Computed values

r2SCAN run on IrLaSi3 (#107), DFT-r2SCAN optimised crystal structure finished: G/A (ballistic) across (001) = 0.385 ×10¹⁵ S/m², G/A (ballistic) across (100) = 0.376 ×10¹⁵ S/m², G/A (ballistic) across (110) = 0.385 ×10¹⁵ S/m², G/A (ballistic) across (101) = 0.393 ×10¹⁵ S/m², G/A (ballistic) across (111) = 0.385 ×10¹⁵ S/m²
LAK run on Zr2Si (#140), DFT-r2SCAN optimised crystal structure finished: G/A (ballistic) across (001) = 0.509 ×10¹⁵ S/m², G/A (ballistic) across (100) = 0.282 ×10¹⁵ S/m², G/A (ballistic) across (110) = 0.280 ×10¹⁵ S/m², G/A (ballistic) across (101) = 0.446 ×10¹⁵ S/m², G/A (ballistic) across (111) = 0.408 ×10¹⁵ S/m²
r2SCAN run on Pt2LaSi2 (#129), DFT-r2SCAN optimised crystal structure finished: G/A (ballistic) across (001) = 0.296 ×10¹⁵ S/m², G/A (ballistic) across (100) = 0.687 ×10¹⁵ S/m², G/A (ballistic) across (110) = 0.673 ×10¹⁵ S/m², G/A (ballistic) across (101) = 0.643 ×10¹⁵ S/m², G/A (ballistic) across (111) = 0.649 ×10¹⁵ S/m²
r2SCAN run on Al2Ni6Y3 (#229), DFT-r2SCAN optimised crystal structure finished: G/A (ballistic) across (001) = 0.275 ×10¹⁵ S/m², G/A (ballistic) across (110) = 0.279 ×10¹⁵ S/m², G/A (ballistic) across (111) = 0.282 ×10¹⁵ S/m²